Calculated properties

Within PBEsol, (La, Si)-codoped HfO2 in the antipolar Pbca structure (12.5% and 6.25% cation substitution, respectively, with compensating vacancies at 3.12% of O sites) (stress-free, Hf26La4Si2O62 SQS supercell, one configuration) (remark: not checked against measurements) is found to have a total energy relative to the ferroelectric orthorhombic phase (Pca21) of -3.7 meV per formula unit.

the gas-phase reaction of Zr(N(CH3)2)4 with CH3 to form Zr(CH3NCH2)(N(CH3)2)3 and CH4 was studied in ωB97X-D3(BJ), where its entropy change from separated reactants to the transition state on the doublet potential energy surface at 298 K and 1 bar equals -125.9 J/(mol K) and its ZPVE term in the enthalpy barrier for the doublet channel with respect to infinitely separated reactants equals -2.2 kJ mol⁻¹.

Aluminum-site silicon (Si_Al) in Al8SbAs7 (F-43m) (ordered alloy, 16e site, 3As+1Sb neighbours, mean bond 2.49 Å, Si at 0 eV and Al at -0.54 eV relative to their elemental phases, under the growth that favours the defect most) was studied in r²SCAN with HSE06 band edges + a hydrogenic model with r²SCAN's band mass (remark: not checked against measurements), where its charge-state 0 formation energy (E_F at the VB maximum) equals 1.33 eV.

Within r²SCAN+rVV10, an F atom (bonded to C; one of 5 alike) of intact adsorbed hexafluoroacetylacetone (enol) on pristine anatase TiO2(101) (0.86 nm⁻² coverage) (remark: at best metastable, as a reacted form is lower) is found to have a d(F–C) of 1.33 Å and a height z (z = 0 at the top heavy atom of the adsorbate-free surface) of 3.3 Å.